| formula | space group | case | theory | remark | result |
|---|---|---|---|---|---|
| Ta₃W₂N₅ | Amm2 | point defect v_N⁰ (site 3 of 5), cell size N_atoms = 50 | HSE06 | - | density of states within about 0.4 eV of the Fermi energy 0.249 states/eV per atom |
| RbNa2Cu3P2 | R-3m | neutral P vacancy, 32-atom cell, from the pure elements | SevenNet-l3i5 (machine-learned potential) | - | E_f 2.33 eV |
| Y₃IrO₇ | Cmcm | - | r²SCAN+rVV10 | - | density of states within about 0.4 eV of the Fermi energy 0.228 states/eV per atom; spin polarization near the Fermi level -81.94 %; largest local spin magnetic moment μ_spin 0.996 μB |
| MgCdTe₂ | Pmn2₁ | (100) facet, 11.4-Å-thick slab | GGA-PBEsol | - | E_vac − E_VBM 5.62 eV |
| Y2IrIn | P4/mmm | neutral In vacancy, 32-atom cell, from the pure elements | r²SCAN | - | E_f 1.54 eV |
| VSCl | C2/m | 2D slab, number of layers: 2 | HSE06+D3(BJ) | doubtful: this k-mesh is coarse for a metal | E_vac − E_VBM 6.55 eV |
| Sr₂PtNiO₆ | R3̄ | point defect v_Sr⁰, cell size N_atoms = 40 | GGA-PBEsol | - | density of states within about 0.4 eV of the Fermi energy 0.718 states/eV per atom |
| Pt₂S₃Se | C2/m | 2D slab, layer count 1 | HSE06+D3 | - | mean nearest-neighbor separation 2.389 Å; z_max − z_min of the atomic positions 2.904 Å; cell parameter a 3.549 Å; lattice parameter b 12.29 Å |
| Sc4Ru3Co | I4/mmm | (100) surface, 11.1 Å film | HSE06 | - | calculated band gap E_g 0.00 eV |
| SrHfP2 | R3m | (11-20) surface, 9.6 Å film | HSE06 | - | calculated lowest direct bandgap 0.402 eV |
| Zr₂NbAg | P4/mmm | (110) facet, 4.8-Å-thick slab | r²SCAN | - | work function φ 3.87 eV |
| Ba2CaO3 | Immm | - | r²SCAN | - | arithmetic mean of the Voigt and Reuss shear moduli 43.31 GPa; VRH-averaged elastic modulus E 110.3 GPa; Poisson's ratio (Voigt–Reuss–Hill average) 0.274; polycrystalline longitudinal elastic wave velocity v_l 5.093 km s⁻¹; transverse elastic wave velocity in the polycrystal 2.841 km s⁻¹; Debye temperature (elastic) 354.7 K |
| La6NiSn2 | Fm-3m | (111) surface, 17.6 Å film | PET-OMat-S (machine-learned potential) | - | surface energy 0.48 J m-2 |
| Ni₆Cu₅Al | Immm | - | SOGGA | - | density of states within about 0.4 eV of the Fermi energy 1.126 states/eV per atom |
| BaSbAs | P21/m | (010) surface, 8.5 Å film | HISS | doubtful: it includes the strain energy of another functional's geometry | surface energy 0.36 J m-2 |
| Cd₃Hg₂Se₂Te₃ | Cm | (010) facet, 6.7-Å-thick slab | r²SCAN | - | E_vac − E_VBM 5.49 eV |